Computed values

formula, symmetry, case, theory, remark, result
B7GaN8, Imm2, at p = 1 GPa, r²SCAN+D4, -, electron effective mass m* 0.58 m_0
BiIn2SbTe6, -, "sheet, uniaxial strain εxx = -2%, x ∥ shortest lattice vector", MACE-MPA-0 (machine-learned potential), -, "total energy per atom referenced to zero strain 2.114 meV/atom; σ2D (uniaxial, tensile positive) -1.056 N/m"
Cr2I2OSe, Pmm2, -, rev-vdW-DF2, -, volume per atom 23.7 A^3/atom
zinc-blende AlP, F-43m, +3% biaxial strain parallel to (111), PET-OMat-S (machine-learned potential), -, volume per atom 21.8 A^3/atom
ordered WNbSi1.5Ge0.5, Pmm2, -, DFT-PBEsol, -, average DOS within approximately ±0.2 eV of the Fermi level 0.531 states/eV per atom
GaSbSeTe2, -, sheet, rSCAN, doubtful, E_vac − EF 4.66 eV
Ba2ZrHfO6, P4/mmm, -, DFT-PBEsol, -, heat of formation -3.47 eV per atom
FeCoC2O6, R-3, -2.4% biaxial strain in the (0001) plane, DFT (LDA), -, volume per atom 8.6 A^3/atom